DFT results

gas-phase reaction Hf(N(CH3)2)3Cp + cyclo[OSiH2OSiH2] → Hf(OSiH2OSiH2N(CH3)2)(N(CH3)2)2Cp, second reactant: a molecular model of a siloxane ring of two Si; surface modeled: silica
functional: ωB97X-D3(BJ)
Hf···N distance for the cleaved bond in the product: 4.58 Å
product Mayer bond order for the broken hafnium–nitrogen bond: 0.00
Hf-O distance in the product (new bond): 1.99 Å
MBO(Hf–O) for the new bond in the product: 0.91
Si-N distance in the product (new bond): 1.71 Å
MBO(Si–N) for the new bond in the product: 1.18

gaseous Hf(NMe2)3(hfac), hfac: hexafluoroacetylacetonato
functional: PBE0-D3(BJ)
distance from the central Hf to the ligand N atom: 2.033 Å
min. d(Hf-O) (central atom–ligand): 2.196 Å
d_max(Hf-O), center to ligand: 2.199 Å
intrinsic atomic orbital charge on the central Hf: 1.44 e
atoms-in-molecules (AIM) charge of the central Hf atom: 2.53 e

the gas-phase reaction Hf(MeCp)2(CH3)2 + Si(NH2)4 → Hf(NHSi(NH2)3)(MeCp)2(CH3) + CH4, second reactant: a molecular model of an amino group; surface modeled: silicon nitride
functional: ωB97X-D3(BJ)
d(Hf–N) of the new bond in the first product: 2.07 Å
BO_Mayer(Hf–N) of the new bond in product 1: 1.06
Hirshfeld stockholder charge on the first product's hafnium atom: 0.55 e
r(H–C) for the bond formed in the second product: 1.10 Å
Mayer bond order of the new H-C bond in the second product: 1.00

the first transition state in the aqueous cleavage of the Hf-N bond of Hf(OH)3-NH2 (a cluster model of the oxidised surface of a nitride of Hf) by HF with H3O⁺, 3 further explicit waters, etchant at 1 mol/L, its parts already together, a path on which the metal first binds the new group; at this point: Hf-F forms
functional: B3LYP-D4/C-PCM
internuclear distance of the scissile Hf–N bond to the leaving group: 2.330 Å
absolute value of the imaginary frequency: 129 1/cm
Hf-F distance (forming bond): 2.954 Å
bond angle between the attacking and departing groups: 128 degrees